Computed values

Formula  Symmetry  Theory  Result
delta-YH2  Fm-3m  r²SCAN  reflectivity at 450 nm 29 %; reflectivity at 550 nm 23 %; reflectivity at 633 nm 12 %; reflectivity at 650 nm 9 %
GdPu₂H₈  Immm  r²SCAN  total magnetic moment per atom 0.00 Bohr magnetons per atom